K3MnO3Se (R3c, No. 161)
functional: HSE06 hybrid DFT
computed energy gap: 3.0 eV

Cu2GaCl6 (C2/m, No. 12)
functional: r²SCAN+U+rVV10
computed energy gap: 0.6 eV

Rh5Pt4Ga4 (I4/m, No. 87)
functional: r2SCAN meta-GGA
computed energy gap: 0.0 eV

Sr4Ag3Al (Pmm2, No. 25)
functional: r2SCAN meta-GGA
computed energy gap: 0.0 eV

C10H16Br6In2P2 (Pm, No. 6)
functional: HSE06 hybrid DFT
computed energy gap: 4.5 eV

LiUCl4 (I41/a, No. 88)
functional: HSE06 hybrid DFT
computed energy gap: 3.4 eV

Gd3Sc5O12 (Ia-3d, No. 230)
functional: HSE06 hybrid DFT
computed energy gap: 5.5 eV

Rb3BAs2 (C2/c)
functional: HSE06 hybrid DFT
computed energy gap: 2.1 eV

RbPdIO6 (P312, No. 149)
functional: HSE06 hybrid DFT
computed energy gap: 3.3 eV

C20H26CuN4O8 (P-1)
functional: HSE06 hybrid DFT
computed energy gap: 3.2 eV

K2BaSbH (P4/mmm)
functional: r²SCAN+rVV10
computed energy gap: 0.8 eV

LiAgF6 (R-3, No. 148)
functional: HSE06 hybrid DFT
computed energy gap: 3.4 eV

Au2PdSn (P4/mmm)
functional: r2SCAN meta-GGA
computed energy gap: 0.0 eV

Li2GdScF8 (I-4, No. 82)
functional: HSE06 hybrid DFT
computed energy gap: 8.8 eV

LaPd2Ge3 (I4/mmm, No. 139)
functional: r2SCAN meta-GGA
computed energy gap: 0.0 eV

C20H16N4O16Yb2 (P-1, No. 2)
functional: HSE06 hybrid DFT
computed energy gap: 3.4 eV

HgC4N2H4Cl2 (Imma, No. 74)
functional: HSE06 hybrid DFT
computed energy gap: 3.4 eV

rubidium hexafluoroscandate (Rb3ScF6) (Fm-3m, No. 225)
functional: HSE06 hybrid DFT
computed energy gap: 8.3 eV

CeMnI6 (P-31m, No. 162)
functional: HSE06 hybrid DFT
computed energy gap: 1.5 eV

Bi2HgF12 (P-1, No. 2)
functional: HSE06 hybrid DFT
computed energy gap: 3.5 eV

NaTiCl2F2 (C2/c, No. 15)
functional: r²SCAN+U
computed energy gap: 2.4 eV

iron(II) perrhenate (FeRe2O8) (C2/m, No. 12)
functional: HSE06 hybrid DFT
computed energy gap: 2.0 eV

La2RhAg (R-3m, No. 166)
functional: r2SCAN meta-GGA
computed energy gap: 0.0 eV

MgZnSn2 (P4/mmm, No. 123)
functional: r2SCAN meta-GGA
computed energy gap: 0.0 eV